With DFT (PBEsol), we obtain for Hg4ZnS2Te3 (R3m) (with the lattice vectors of Cd4ZnS2Te3) a computed band gap of 0.0 eV.
With LAK, we obtain for Ge5S2Se2Te (R3m) a computed band gap of 0.5 eV.
Calculations on Si4SeS5O2 (P1) with DFT (PBEsol) yield a computed band gap of 2.9 eV.
With LAK, we obtain for Mo2Al intermetallic (P-3m1) a computed band gap of 0.0 eV.